First-principles data

ordered Mg0.125Zn0.875Se (F-43m), Re_Mg, alloy with an ordered atomic arrangement by hybrid DFT (HSE06) -> Re–Se nearest-neighbour bond length for charge +3 2.35 Å, Re displacement from the ideal lattice site, charge state +3 0.02 Å, Re–Se nearest-neighbour bond length for charge +2 2.37 Å, Re displacement from the ideal lattice site, charge state +2 0.02 Å, Re–Se nearest-neighbour bond length for charge +1 2.40 Å, Re displacement from the ideal lattice site, charge state +1 0.01 Å
aluminum nitride, O_N-O_N complex, charge -1, spin 1/2, about C1 symmetry, nucleus: N with 4 Al at 1.87 to 1.93 Å, 1.93 Å from the atom with the most spin by PBEsol on HSE06 geometries (remark: this charge is never the stable one) -> ¹⁴N Fermi contact hyperfine constant 28.6 MHz, ¹⁴N anisotropic hyperfine constant b (A∥ = a + 2b) 1.61 MHz, quadrupolar coupling constant CQ for nitrogen-14 0.20 MHz, net unpaired spin inside the atomic Voronoi polyhedron 0.046 electrons
hydroxylated rutile SnO2(110), with 4.7 terminal OH and 4.7 bridging OH per nm², reaction O-H* + ZnEt2 → O-ZnEt* + C2H6 (first ligand exchange), 1.29 nm² cell by rev-vdW-DF2//r2SCAN+rVV10 (remark: not checked against measurements; sensitive to the slab's thickness) -> reaction energy from separated reactants to separated products -1.27 eV, overall reaction energy at the best site found, separated reactants to separated products -1.65 eV, ΔE_rxn from the separated reactants to the adsorbed products, prior to desorption -1.50 eV, ΔE_des of the gaseous product 0.23 eV
pristine monoclinic HfO2(-111), surface O atom (bonded to 2 Hf, and to Si of the adsorbate; 0.1 Å above the adsorbate-free surface's top heavy atom) beside intact adsorbed Si2Cl6, adsorbate coverage of 0.76 per nm² by r2SCAN+rVV10 (remark: at best metastable, as a reacted form is lower) -> shortest O–Hf bond length 2.16 Å, longest O-Hf bond distance 2.24 Å, O(surface)-Si(adsorbate) bond distance 1.64 Å